DFT results

ωB97M-V//ωB97X-D3(BJ) predicts that gaseous Zr(NEt2)4 (name: tetrakis(diethylamido)zirconium) (remark: more diffuse functions might bind the anion more; the ion is at best metastable) has a Zr 4d share of the extra electron's orbital in the relaxed anion of 88 % and a root-mean-square radius of the extra electron's orbital in the relaxed anion of 1.7 Å.